With CCSD(T)//ωB97X-D3(BJ), we obtain for gas-phase ion-pair production with cation rearrangement (e⁻ + SiCl2(C2H4) → SiCl(C2H4)⁺ + Cl⁻ + e⁻) (remark: not checked against measurements) a 0 K thermochemical threshold energy of 8.24 eV. With r2SCAN-D4//ωB97X-D3(BJ), we obtain for Cl-atom loss on electron ionization of gaseous YCl3(NH3) (products: YCl2(NH3)⁺ + Cl + 2 e⁻) (remark: not checked against measurements) a 0 K thermochemical threshold energy of 11.22 eV. With B2GP-PLYP-D3(BJ)//ωB97X-D3(BJ), we obtain for the capture of a free electron by vapor-phase Co(CO)(NO)(OH2) with dissociation to Co(CO)(NO)⁻ + H2O (remark: not checked against measurements) a 0 K thermochemical threshold energy of -0.87 eV. With CCSD(T)//ωB97X-D3(BJ), we obtain for the gas-phase dissociative electron attachment e⁻ + SiMe3Et → SiMe3⁻ + C2H5 (remark: not checked against measurements) a 0 K thermochemical threshold energy of 2.86 eV. Calculations on the gas-phase dissociative electron attachment e⁻ + ZnCl(OSiH3) → ZnCl⁻ + SiH3O with B2GP-PLYP-D3(BJ)//ωB97X-D3(BJ) (remark: not checked against measurements) yield a 0 K thermochemical threshold energy of 2.34 eV. With PBE0-D3(BJ)//ωB97X-D3(BJ), we obtain for dissociative electron attachment to gas-phase C4H2 forming CH⁻ and CHCC (parent molecule: butadiyne) (remark: not checked against measurements) a 0 K thermochemical threshold energy of 7.46 eV. With ωB97M-V//ωB97X-D3(BJ), we obtain for the gas-phase dissociative electron attachment e⁻ + IrMe(CO)2 → IrMe(CO)⁻ + CO (remark: not checked against measurements) a 0 K thermochemical threshold energy of -0.27 eV. With r2SCAN-D4//ωB97X-D3(BJ), we obtain for the gas-phase dissociative electron attachment e⁻ + Al(iBu)Cl2 → AlCl2⁻ + iBu (remark: not checked against measurements) a 0 K thermochemical threshold energy of 1.03 eV. With CCSD(T)//ωB97X-D3(BJ), we obtain for the gas-phase ion-pair formation e⁻ + Hf(NMe2)(OH) → Hf(NMe2)⁺ + OH⁻ + e⁻ (remark: not checked against measurements; spin-contaminated) a 0 K thermochemical threshold energy of 9.85 eV. With CCSD(T)//ωB97X-D3(BJ), we obtain for the gas-phase ion-pair formation e⁻ + MnI(CO)2 → MnI(CO)⁻ + CO⁺ + e⁻ (remark: not checked against measurements) a 0 K thermochemical threshold energy of 13.29 eV. With r2SCAN-D4//ωB97X-D3(BJ), we obtain for Cl-atom loss on electron ionization of gaseous TiFCl (products: TiF⁺ + Cl + 2 e⁻) (remark: not checked against measurements) a 0 K thermochemical threshold energy of 12.12 eV. With CCSD(T)//ωB97X-D3(BJ), we obtain for the gas-phase dissociative ionization e⁻ + GaCl3(OH2) → GaCl2(OH2) + Cl⁺ + 2 e⁻ (remark: not checked against measurements) a 0 K thermochemical threshold energy of 17.28 eV. With B2GP-PLYP-D3(BJ)//ωB97X-D3(BJ), we obtain for the reaction Mo(PF3)(g) + e⁻ → Mo⁺(g) + PF3⁻(g) + e⁻ (remark: not checked against measurements; a ground state's spin is unsure) a 0 K thermochemical threshold energy of 7.58 eV. With PBE0-D3(BJ)//ωB97X-D3(BJ), we obtain for the polar dissociation of an isolated SiH3Cl molecule to SiH2Cl⁺ and H⁻ by electron impact (remark: not checked against measurements) a 0 K thermochemical threshold energy of 11.08 eV. With B2GP-PLYP-D3(BJ)//ωB97X-D3(BJ), we obtain for the gas-phase dissociative electron attachment e⁻ + PtO(OH)2 → Pt(OH)2 + O⁻ (remark: not checked against measurements; a ground state's spin is unsure) a 0 K thermochemical threshold energy of 2.08 eV. With PBE0-D3(BJ)//ωB97X-D3(BJ), we obtain for the gas-phase dissociative ionization e⁻ + Me-amd → CH3NCCH3⁺ + NMe + 2 e⁻ (parent molecule: the neutral radical of the N,N'-dimethylacetamidinato ligand) (remark: not checked against measurements) a 0 K thermochemical threshold energy of 9.10 eV. Calculations on the gas-phase dissociative ionization e⁻ + Zr(NMe2)(OH) → Zr(OH)⁺ + NMe2 + 2 e⁻ with ωB97M-V//ωB97X-D3(BJ) (remark: not checked against measurements; a ground state's spin is unsure; spin-contaminated) yield a 0 K thermochemical threshold energy of 9.88 eV. With B2GP-PLYP-D3(BJ)//ωB97X-D3(BJ), we obtain for the gas-phase dissociative ionization e⁻ + Al2Me6 → AlMe3⁺ + AlMe3 + 2 e⁻ (remark: not checked against measurements) a 0 K thermochemical threshold energy of 9.68 eV. With r2SCAN-D4//ωB97X-D3(BJ), we obtain for dissociative electron ionisation of an isolated GeFCl3 molecule giving neutral GeCl3, F⁺ and 2 outgoing electrons (remark: not checked against measurements) a 0 K thermochemical threshold energy of 22.51 eV. Calculations on the gas-phase dissociative electron attachment e⁻ + OsO2F2 → OsOF2⁻ + O with CCSD(T)//ωB97X-D3(BJ) (remark: not checked against measurements; a large triples correction) yield a 0 K thermochemical threshold energy of 2.37 eV. Calculations on dissociative electron ionisation of an isolated SbF2 molecule giving neutral SbF, F⁺ and 2 outgoing electrons with B2GP-PLYP-D3(BJ)//ωB97X-D3(BJ) (remark: not checked against measurements) yield a 0 K thermochemical threshold energy of 21.84 eV. With B2GP-PLYP-D3(BJ)//ωB97X-D3(BJ), we obtain for the gas-phase dissociative ionization e⁻ + SeH(NHMe) → SeH⁺ + NHMe + 2 e⁻ (remark: not checked against measurements) a 0 K thermochemical threshold energy of 11.87 eV. With PBE0-D3(BJ)//ωB97X-D3(BJ), we obtain for the gas-phase dissociative electron attachment e⁻ + AlMe2(OtBu) → AlMe2⁻ + OtBu (remark: not checked against measurements) a 0 K thermochemical threshold energy of 4.04 eV. With PBE0-D3(BJ)//ωB97X-D3(BJ), we obtain for the gas-phase dissociative electron attachment e⁻ + HfCl2(NMe2) → HfCl(NMe2) + Cl⁻ (remark: not checked against measurements; the spin-orbit correction may lower a closed shell slightly too much) a 0 K thermochemical threshold energy of 1.83 eV. Calculations on the gas-phase dissociative ionization e⁻ + Mg(O2CH) → Mg + O2CH⁺ (rearranged) + 2 e⁻ with ωB97M-V//ωB97X-D3(BJ) (remark: not checked against measurements) yield a 0 K thermochemical threshold energy of 10.97 eV. With ωB97M-V//ωB97X-D3(BJ), we obtain for the gas-phase dissociative ionization e⁻ + SbMe2(NHMe) → SbMe2 + NHMe⁺ (rearranged) + 2 e⁻ (remark: not checked against measurements) a 0 K thermochemical threshold energy of 8.42 eV. Calculations on the dissociative attachment process e + SnOF → F + SnO⁻ in the gas phase with ωB97M-V//ωB97X-D3(BJ) (remark: not checked against measurements) yield a 0 K thermochemical threshold energy of 2.47 eV. Calculations on the polar dissociation of an isolated ZnCl(O2CH) molecule to Zn(O2CH)⁺ and Cl⁻ by electron impact with B2GP-PLYP-D3(BJ)//ωB97X-D3(BJ) (remark: not checked against measurements) yield a 0 K thermochemical threshold energy of 9.10 eV. With CCSD(T)//ωB97X-D3(BJ), we obtain for the capture of a free electron by vapor-phase Sc(SiH3)3 with dissociation to Sc(SiH3)2⁻ + SiH3 (remark: not checked against measurements; a ground state's spin is unsure) a 0 K thermochemical threshold energy of 0.87 eV. With PBE0-D3(BJ)//ωB97X-D3(BJ), we obtain for the gas-phase dissociative electron attachment e⁻ + CH2FCH=CH2 → CHFCHCH2 + H⁻ (parent molecule: 3-fluoropropene) (remark: not checked against measurements) a 0 K thermochemical threshold energy of 2.75 eV. With B2GP-PLYP-D3(BJ)//ωB97X-D3(BJ), we obtain for the gas-phase dissociative electron attachment e⁻ + La(OMe)3 → La(OMe)2 + OCH3⁻ (remark: not checked against measurements) a 0 K thermochemical threshold energy of 3.10 eV. With PBE0-D3(BJ)//ωB97X-D3(BJ), we obtain for the gas-phase dissociative ionization e⁻ + Mo(EtCp)(CO) → Mo(CO)⁺ + EtCp + 2 e⁻ (remark: not checked against measurements) a 0 K thermochemical threshold energy of 10.45 eV.